a-InGaZnO (In:Ga:Zn = 1:2:1), Ga atom (bonded to 5 O at 1.90 to 1.99 Å), no defects, quench #6 by DFT-r2SCAN (remark: such values missed their lab check; a learned potential made the glass) → ⁷¹Ga C_Q -13.3 MHz, electric-field-gradient (EFG) asymmetry η 0.84
elemental phosphorus (P) [Cmce], black phosphorus structure, a < c < b, uniaxial tension along [100], other stresses relaxed by r²SCAN+rVV10 → lateral strain ε$_{lat}$ normal to the plane containing the load axis and [010] at 1% longitudinal tensile strain -0.7 %, lateral strain ε$_{lat}$ normal to the plane containing the load axis and [010] at 2.5% longitudinal tensile strain -1.9 %, lateral strain ε$_{lat}$ normal to the plane containing the load axis and [010] at 5% longitudinal tensile strain -4.0 %, lateral strain ε$_{lat}$ normal to the plane containing the load axis and [010] at 7.5% longitudinal tensile strain -6.4 %, lateral strain ε$_{lat}$ normal to the plane containing the load axis and [010] at 10% longitudinal tensile strain -8.7 %, lateral strain ε$_{lat}$ normal to the plane containing the load axis and [010] at 12.5% longitudinal tensile strain -10.6 %
pristine platinum (111) substrate, surface Pt atom (bonded to 9 Pt, and to Ga of the adsorbate; 0.1 Å above the adsorbate-free surface's top heavy atom; one of 3 alike) beside reacted GaMe3 (split into CH3Ga (on Pt) and 2 × CH3 (on Pt)), adsorption density 0.94 nm⁻² by r²SCAN ΔSCF on r²SCAN+rVV10 geometries (remark: its lab check passed, but had no case like this; other products may be lower) → Pt 4f7/2 binding energy (referenced to the Fermi level, calibrated to one measured line) 71.08 eV, Pt 4f7/2 CLS relative to the substrate component 0.01 eV, Pt 4f7/2 BE shift from the substrate line (initial-state part only) -0.29 eV, Pt 4f7/2 core-level shift from the substrate line (final-state part only) 0.30 eV
wurtzite ZnO(10$\bar{1}$0), hydroxylated with 3.0 nm⁻² terminal OH, 3.0 nm⁻² bridging OH and 3.0 nm⁻² H$_2$O, reaction O-H* + BCl3 → O-BCl2* + HCl (first ligand exchange), surface supercell of 1.34 nm² by RPBE//r²SCAN+rVV10 (remark: r2SCAN+rVV10 missed its lab check on barriers; other bonds change too; the path ends above the lowest product, and the step's own rise may be far lower; the saddle covers only part of the step) → overall activation energy, largest rise from any state to a later one, with desorption included 0.45 eV